{"compound": "rutile titania", "space_group": "P4_2/mnm, #136", "system": "yttrium at the titanium position, charge 0, spin 1/2, about C1 symmetry, nucleus: O with 3 Ti at 1.92 to 2.05 Å, 2.75 Å from the atom with the most spin", "method": "hybrid DFT (HSE06)", "isotropic part of the ¹⁷O hyperfine tensor [MHz]": -5.06, "anisotropic part b of the ¹⁷O hyperfine interaction (A∥ = a_iso + 2b) [MHz]": -4.47, "spin-up minus spin-down electron count in the atom's Voronoi cell [electrons]": 0.024, "s contribution to the site's PAW-sphere spin magnetisation [electrons]": 0.001, "p-orbital spin population in the atom's PAW sphere [electrons]": 0.022}
{"compound": "In-Zn-O in the amorphous phase (In:Zn at. ratio 1:2)", "system": "Zn atom (bonded to 4 O; to 5 O without the defect; 2.42 Å from the defect) at an O vacancy (charge 0; the missing O was bonded to 3 In and 2 Zn; nearest metals Zn at 1.6 Å, In at 1.9 Å, In at 2.4 Å, Zn at 2.4 Å and In at 2.7 Å)", "method": "HSE06 on r2SCAN geometries", "remark": "such values missed their lab check; a learned potential made the glass; includes a lasting rearrangement of the glass", "zinc-67 quadrupolar coupling C_Q [MHz]": 18.1}
{"compound": "wurtzite AlN", "space_group": "P63mc", "system": "vanadium (V, which isn't a vacancy) on Al's site, net spin 2 μB at charge 0 and 3 μB at charge -1", "method": "HISS", "remark": "such barriers missed their lab check, and real ones can be far lower", "Marcus electron-capture barrier, q = 0 [eV]": 0.14}
{"compound": "Sb in place of one Si atom in the top plane of the Si/Ti-terminated TiSi(210) surface", "system": "axes b < c < a", "method": "RPBE on rescaled rev-vdW-DF2 geometries", "remark": "the same calculation in rev-vdW-DF2 missed its lab check on pure metals", "substitution energy E_sub with SbH3 gas minus 3/2 H2 as the Sb reservoir and solid Si as the Si reservoir [eV]": -1.41, "segregation energy E_seg with respect to the same type of site at a depth of 5.0 Å (negative if this site is favoured) [eV]": -2.33}
{"compound": "solution equilibrium [Bi(NH2OH)(H2O)7]^3+ <=> [Bi(NH2OH)(OH)(H2O)5]^2+ + H2O + H^+ (water as solvent)", "system": "ligand, in any protonation state: hydroxylamine", "method": "r2SCAN-D4/SMD//B3LYP-D4 with 12 explicit outer waters", "remark": "the same calculation in ωB97M-V/SMD missed its lab check; the method's mean absolute error on like measurements is 2.6 log units", "pK_a at 25 °C": 0.9}
{"compound": "zinc blende BeO with Mg on 4.17% of the cation sites", "system": "stress-free, one quasi-random Be46Mg2O48 cell", "method": "DFT (r2SCAN)", "remark": "not checked against measurements", "lattice constant a [angstrom]": 3.830}
{"compound": "Lu-doped layered hexagonal GaN (33.3% of cation sites, layers held flat)", "system": "lattice-matched in plane to wurtzite (0001), biaxially strained by +2%, one SQS supercell (Ga32Lu16N48)", "method": "r2SCAN+rVV10", "effective coordination number of gallium": 3.3, "mean Ga bond length [angstrom]": 1.927, "effective coordination number of lutetium": 4.4, "mean Lu bond length [angstrom]": 2.177, "effective coordination number of nitrogen": 3.3, "mean N bond length [angstrom]": 1.984}
{"compound": "cyclo[CH2CH2CH2CH2CH2] adsorbed on Sc/Si-terminated ScSi(010) (axes c < a < b)", "method": "RPBE//rev-vdW-DF2", "remark": "the same calculation in rev-vdW-DF2 missed its lab check", "binding energy to the surface (negative if bound) [eV]": 0.15, "E_f (vs. CH4(g), H2(g)) [eV]": 4.25}
{"compound": "single Co adatom on the Zr(0001) surface", "method": "DFT (PBEsol)", "remark": "the same calculation in r2SCAN+rVV10 missed its lab check on barriers; the adatom is metastable, as it's lower once it enters or rearranges the surface; functionals disagree on its spin", "hopping diffusion barrier E_hop along the lowest-barrier direction [eV]": 0.386}
{"compound": "activated complex through which Ti(CH3)Cl3 and Zn(C2H5)2 exchange ligands in the gas phase to form Ti(C2H5)Cl3 and Zn(C2H5)(CH3)", "system": "singlet pathway", "method": "ωB97X-D3(BJ)", "length of the forming Zn–C bond [angstrom]": 2.05, "Mayer bond order between the bond-forming Zn and C atoms": 0.66}
{"compound": "ordered Hf0.5Zr0.5O2", "space_group": "Pc, #7", "system": "nitrogen at an interstitial site, spin-polarized, total moment 1 μB at charge state 0 and 0 μB at charge state -1", "method": "DD-r2SCAN", "remark": "other motions may carry the capture; one vibration describes it poorly; such barriers missed their lab check, and real ones can be far lower", "Marcus electron-capture barrier, q = 0 [eV]": 0.31}
{"compound": "Ge dangling bond backed by two Si and one Ge near the interface of SiO2 on relaxed Si0.5Ge0.5(001)", "system": "0.5 Å into the Si0.5Ge0.5 from interface 2, total charge 0, reaction: Ge-H + HF → Ge-F + H2", "method": "hybrid DFT (HSE06)", "remark": "one path at one site in one model; the products have a lower arrangement; not checked against measurements", "FS energy vs. lone neutral passivated center and HF(g) [eV]": 0.66}
{"compound": "3C-silicon carbide", "system": "manganese at the silicon position, spin-polarized, total moment 4 μB at charge state -1 and 5 μB at charge state -2", "method": "DD-r2SCAN", "remark": "such values missed their lab check", "Franck–Condon energy EFC in final charge state -1, from the ground-state geometry of initial charge state -2 [eV]": 0.33, "HR factor, q = -1, starting at the q = -2 geometry": 4.8, "1D effective phonon energy ħΩ, charge -1, -1/-2 CCD [meV]": 60, "Franck–Condon energy EFC in final charge state -2, from the ground-state geometry of initial charge state -1 [eV]": 0.36, "HR factor, q = -2, starting at the q = -1 geometry": 5.1, "1D effective phonon energy ħΩ, charge -2, -1/-2 CCD [meV]": 63}
{"compound": "tantalum hemicarbide", "space_group": "P-3m1, #164", "system": "chlorine trapped by the carbon vacancy, Cl adjacent to 6 Ta, relative to the defect-free crystal and gas-phase Cl2, pure C as reservoir for the removed C", "method": "RPBE on rescaled r2SCAN geometries", "remark": "not checked against measurements", "dissolution energy neglecting zero-point vibrations [eV]": 4.80, "energy of solution corrected for zero-point vibrations using r2SCAN frequencies [eV]": 4.85}
{"compound": "Ga-Zn-O in the amorphous phase (Ga:Zn at. ratio 2:1)", "system": "O atom (bonded to 2 Ga and 1 Zn; 3.26 Å from the defect) at interstitial H (charge -1; as H on metal; nearest metals Ga at 1.7 Å, Ga at 1.8 Å, Zn at 2.7 Å, Zn at 3.0 Å and Ga at 3.1 Å)", "method": "LAK on r2SCAN geometries", "remark": "such values missed their lab check; a learned potential made the glass; usually not the lowest form at this charge", "electric quadrupole coupling constant C_Q of the O-17 nucleus [MHz]": 5.68}
{"compound": "reaction Sn(CH3)(OH)2-OSn(OH)2CH3 + NH3 (aqueous Sn–O cleavage, tin-oxo resist cluster model)", "system": "microsolvated by 3 extra waters, 1 mol/L etchant, metal binds the entering ligand first", "method": "ωB97M-V/C-PCM//B3LYP-D4", "remark": "this method missed its lab check; the metal has fewer neighbors than in many solids, so may react far more easily than its film; the metal may hold too few waters; ωB97M-V's barriers on metals are below measured ones; forms with a further bridge, which can be much lower, were left out", "Gibbs free energy of activation ΔG‡ at 25 °C for the greatest climb from the reactants or any previously reached minimum [kJ mol⁻¹]": 26.1, "log₁₀(k_TST/s⁻¹) per bond (25 °C, [etchant] = 1 M)": 8.2}
{"compound": "(101)-oriented α-cristobalite SiO2 with a single-silanol surface concentration of 4.9 × 10¹⁴ cm⁻²", "system": "O atom (in C4H10AlO3; bonded to O and Al; accepting an H bond from O) of the adsorbed product of the step O-AlEt2* + O3 → O-AlEt(OOOEt)* (earlier: AlEt3 monomer binds at O-H and loses Et as C2H6), adsorbed at an areal density of 0.61/nm²", "method": "HSE06 ΔSCF on r2SCAN+rVV10 geometries", "remark": "not checked against measurements; the product may have lower forms", "chemical shift ΔEb of the oxygen 1s binding energy relative to oxygen bonded to oxygen in O3 vapour [eV]": -4.04}
{"compound": "solid Mo(C6H8N)3 (C6H8N has SMILES Cc1ccc(C)[n-]1)", "system": "molecular crystal, space group P21/c, 8 formula units per primitive cell", "method": "PBE0-D4//rev-vdW-DF2", "remark": "the same calculation in rev-vdW-DF2 missed its lab check on differences between like compounds", "sublimation energy at 0 K without ZPE [kJ mol⁻¹]": 115.1, "enthalpy of sublimation at 298 K, estimated as the static sublimation energy minus 2RT [kJ mol⁻¹]": 110.1, "dispersion component (D4) of the static energy of sublimation [kJ mol⁻¹]": 113.8}
{"compound": "hafnium mononitride", "space_group": "Fm-3m, #225", "system": "Ta randomly substituted for Hf, 24% of Hf sites, equivalent to 12.0 per 100 total lattice sites, no thermal vibrations, isotropic average", "method": "r2SCAN + Kubo-Greenwood on PBEsol geometries", "electrical resistivity in the T → 0 limit [μΩ-cm]": 24.9, "ratio of residual resistivity ρ0 to defect content [μΩ cm per % of sites]": 2.1}
{"compound": "tetragonal rutile stannic oxide", "system": "vanadium at the tin position, charge 0, spin 1/2, about D2h symmetry, nucleus: O with 3 Sn at 2.05 to 2.07 Å, 3.8 Å from the atom with the most spin, mean of 4 alike", "method": "r2SCAN on HSE06 geometries", "e²qQ/h for ¹⁷O [MHz]": 6.33, "spin-up minus spin-down electron count in the atom's Voronoi cell [electrons]": 0.003}
{"compound": "hydroxyl-terminated α-Al2O3(0001) (15.3 μ-OH/nm²)", "system": "those unreacted O-H bonds that were held in place (13 per cell) around the step O-H* + (O)2MoF4* → (O)3MoF3* + HF (earlier: MoF6 binds at O-H and loses F as HF, then the grafted group loses F as HF to another O-H), A_cell = 1.4 nm²", "method": "finite-field PBEsol", "remark": "not checked against measurements; each bond is taken as a local mode", "ΣI_IR of their stretches (before the step, E ∥ surface normal) [km/mol]": 154}
{"compound": "clean platinum (111) surface", "system": "ordered monolayer of the amine C6H7N (R-NH2 → RNH2*, R = phenyl), coverage 5 molecules nm⁻², 2 per surface cell", "method": "optB88-vdW on rev-vdW-DF2 geometries", "remark": "this kind of calculation missed its lab check; such changes were mostly too negative; noisy by about 0.05 eV; not every molecule is bonded to the surface", "change in work function after coating (Δφ) [eV]": -2.09}
{"compound": "cubic scandia", "space_group": "Ia-3, #206", "system": "vacancy–zinc defect pair (V_Sc–Zn_Sc), at the lowest point of the migration energy curve", "method": "DFT (PBEsol)", "remark": "the pair may not be bound; a rival form or path lies close; not checked against measurements", "relaxation volume in charge state -4 with the Fermi level at the valence band maximum [Å^3]": 11.8, "V_rel (q = -4, EF = CBM) [Å^3]": 7.9}
{"compound": "β-Si3N4(0001) with 6.0 surface NH2 and 6.0 surface NH species per square nanometre", "system": "reaction N-H* + VOCl3 → N-VOCl2* + HCl (first ligand exchange), lateral cell area of 1.50 nm²", "method": "rev-vdW-DF2//r2SCAN+rVV10", "remark": "not checked against measurements", "energy of adsorption before reaction, with negative values for bound states [eV]": -0.86, "E(separated products) − E(separated reactants) [eV]": -0.35, "reaction energy from separated reactants to adsorbed products, before desorption [eV]": -0.73, "desorption energy of the gas-phase product [eV]": 0.38}
{"compound": "(V_N + H) near the interface of GaN(0001) with overlying Al2O3", "system": "4.1 Å deep in GaN, interface 1, Ga-face (0001) GaN/Al2O3", "method": "TASK", "remark": "one site in one model; shallow levels aren't counted; the passivant doesn't stay bonded at the defect", "energetically favoured charge state with EF at the top of the GaN valence band [e]": 2, "stable charge state at the CBM of GaN [e]": 0.00}
{"compound": "hydroxylated monoclinic HfO2(001), with 7.6 bridging OH per nm², then modified (added HF: 0.9 per nm²)", "system": "recoil ejection of HfF from the surface, kick along the outward normal to the group HfF as a whole, which has 6 Hf-O bonds to the surface and whose Hf lies 1.90 Å below the highest atom, 1.06 nm² cell at 0 K, one trajectory after a recoil of 18.02 eV, the departing fragment being the kicked atoms with any ligands that hung on them, less any that have broken away", "method": "r2SCAN molecular dynamics", "remark": "may be off, as the trajectory didn't conserve energy well", "kinetic energy associated with the fragment's normal velocity at 276.21 fs [eV]": 2.39}
{"compound": "the gas-phase ligand exchange Sb(N(CH3)2)3 + Si2H6 → SbH(N(CH3)2)2 + CH3N(CH3)SiH2SiH3", "method": "ωB97X-D3(BJ)", "Sb–N interatomic distance for the bond that reacts in the first reactant [angstrom]": 2.01, "Mayer bond order of the reacting Sb-N bond in the first reactant": 0.89, "Sb partial charge in the first reactant (Hirshfeld scheme) [e]": 0.45, "length of the reacting Si–H bond in the second reactant [angstrom]": 1.49, "MBO(Si–H) for the reacting bond in the second reactant": 0.95, "Hirshfeld stockholder charge on the Si atom where the second reactant reacts [e]": 0.2}
{"compound": "the aqueous cleavage of the Ga-P bond of Ga(OH)2(H2O)-PH2 (a cluster model of GaP) by H3PO4", "system": "no further explicit waters, etchant at 1 mol/L, a path on which the metal first binds the new group", "method": "PBE0-D3(BJ)/SMD//B3LYP-D4", "remark": "this method missed its lab check; the change with temperature is unreliable; the metal has fewer neighbors than in many solids, so may react far more easily than its film; the metal may hold too few waters; ωB97M-V's barriers on metals are below measured ones", "log₁₀(k_TST/s⁻¹) per bond (80 °C, [etchant] = 1 M)": 5.6, "log₁₀(k_TST/s⁻¹) per bond (160 °C, [etchant] = 1 M)": 6.9}
{"compound": "bare Ta(110) surface", "system": "O atom (bonded to 3 Ta of the surface) of adsorbed atomic O, adsorbed at an areal density of 0.81/nm²", "method": "RPBE ΔSCF on r2SCAN+rVV10 geometries", "binding energy of the O 1s photoemission line (zero at the Fermi level, calibrated using one measured line) [eV]": 530.63}
{"compound": "gaseous Mo(acac)3⁺", "system": "triplet, cation of: tris(acetylacetonato)molybdenum", "method": "ωB97X-D3(BJ)", "Hirshfeld atomic charge of Mo [e]": 0.82, "least positive Hirshfeld charge on one acetylacetonato ligand [e]": 0.05, "most positive Hirshfeld charge on one acetylacetonato ligand [e]": 0.06, "Hirshfeld spin population on the Mo atom": 1.60, "lowest Hirshfeld spin population on one acetylacetonato ligand": 0.13, "highest Hirshfeld spin population on one acetylacetonato ligand": 0.16}
{"compound": "reaction Mo(CH2CHCH2)Cp(CO)2* → Mo(CH2CCH2)Cp(CO)2* + H* on Mo(321) precovered with 6.6 CO per nm²", "system": "lateral cell area: 1.67 nm²", "method": "r2SCAN+rVV10//rev-vdW-DF2", "remark": "the same calculation in rev-vdW-DF2 missed its lab check on clean surfaces' barriers; the barrier may be far too high, as the path may not begin at the reactant's lowest pose; any barrier to entering the layer is left out", "apparent activation energy relative to the gas-phase reactant [eV]": -3.38}
{"compound": "In interstitial near the interface of noncrystalline SiO2 on noncrystalline InGaZnO4 (model 2)", "system": "5.1 Å into the amorphous InGaZnO4 from interface 1, bonded to 5 O at charge +3", "method": "hybrid DFT (HSE06)", "remark": "one site in one model; shallow levels aren't counted; includes a wider rearrangement of the stack; the defect moves or rebonds away from this site", "q for E_VBM ≤ EF ≤ E_CBM in a-InGaZnO4 [e]": 3}